DFT results

ZnPd6Rh4Si5 in Pm, #6 by r²SCAN → density 9.35 g/cc, crystal binding energy relative to isolated atoms 5.11 eV atom⁻¹, DOS at EF 0.244 per eV per atom
Y2TeS2 in Immm, #71 by HSE → computed bandgap energy 2.6 eV
zinc-blende aluminium antimonide by G₀W₀@r2SCAN → computed target G0W0 bandgap for the scissors-shifted spectrum 1.99 eV; vs measured: band gap = 1.62 eV (cubic, 298 K)
HfMnNi4Ga2 in R-3m by r²SCAN → average volume per atom 13 A^3/atom
cobaltous sulfide in R3m, #160 by r²SCAN → magnetic moment 0.0 μB per atom
HfBe4N4 in I4/m, #87 by r²SCAN → B0 238 GPa
MgNi3O7 in P63 by r²SCAN → κL along the highest-κ direction at room temperature (r2SCAN, BTE) 24.87 W/(m K)
Al4Ga2O9 in P-3c1, #165 by Boltzmann equation in r2SCAN → off-diagonal share of the lattice thermal conductivity at room temperature from r2SCAN Boltzmann transport 5.18 %, lattice thermal conductivity anisotropy ratio κ_max/κ_min at room temperature (BTE, r2SCAN) 1.20, κ_lat along the lowest-conductivity axis (T = 300 K, BTE, r²SCAN) 14.58 W/(m K), mean relative phonon linewidth at room temperature (r2SCAN) 1.1 %, average lattice thermal conductivity at room temperature (r2SCAN) 15.56 W/(m K)